Calculated properties

MoNbW2C2 in Pm
functional: GGA-PBEsol
bulk modulus B: 297 GPa

Pt2SeS in Fmmm
functional: PET-OMAD-S (machine-learned potential)
bulk modulus B: 119 GPa

Ti2VCN2 in Imm2
functional: GGA-PBEsol
bulk modulus B: 301 GPa

In5P3AsSb in Cm
functional: GGA-PBEsol
bulk modulus B: 58 GPa

WVCSi in Pmm2
functional: GGA-PBEsol
bulk modulus B: 239 GPa

TiVGaAl in Pmmm
functional: MACE-MPA-0 (machine-learned potential)
bulk modulus B: 135 GPa

ScInAlN3 in P3m1
functional: PET-OMat-S (machine-learned potential)
bulk modulus B: 192 GPa

ordered Sn0.9Si0.1 in R3m
functional: DFT-LDA
bulk modulus B: 49 GPa

WIr3 in Pm-3m
functional: r²SCAN
bulk modulus B: 377 GPa

La2BiSb in P4/mmm
functional: PET-OMat-S (machine-learned potential)
bulk modulus B: 48 GPa

In3Ga3P5Bi in Cm
functional: GGA-PBEsol
bulk modulus B: 65 GPa

ordered Sc0.25In0.5Al0.25N in I-4
functional: r²SCAN
bulk modulus B: 157 GPa